DFT results

lithium beryllium phosphide (LiBeP) (P4/nmm) by diffusion Monte Carlo on cohesion (with LDA's fixed nodes, against r2SCAN) -> correction by diffusion Monte Carlo to the cohesive energy -0.19 eV per atom
barium beryllium phosphide (Ba₂BeP₂) (Ibam) by diffusion Monte Carlo on cohesion (with LDA's fixed nodes, against r2SCAN+rVV10) -> correction by diffusion Monte Carlo to the cohesive energy -0.36 eV per atom
strontium beryllium oxide (SrBe₃O₄) (P-62c) by diffusion Monte Carlo on cohesion (with LDA's fixed nodes, against r2SCAN) -> correction by diffusion Monte Carlo to the cohesive energy -0.18 eV per atom
beryllium arsenide (P4₂/nmc) by diffusion Monte Carlo on cohesion (with LDA's fixed nodes, against r2SCAN+rVV10) -> correction by diffusion Monte Carlo to the cohesive energy -0.44 eV per atom
zinc blende carborundum by diffusion Monte Carlo on cohesion (with LDA's fixed nodes, against r2SCAN) -> correction by diffusion Monte Carlo to the cohesive energy 0.04 eV per atom
dichlorine hexaoxide (P1) by diffusion Monte Carlo on cohesion (with LDA's fixed nodes, against r2SCAN+rVV10) -> correction by diffusion Monte Carlo to the cohesive energy -0.34 eV per atom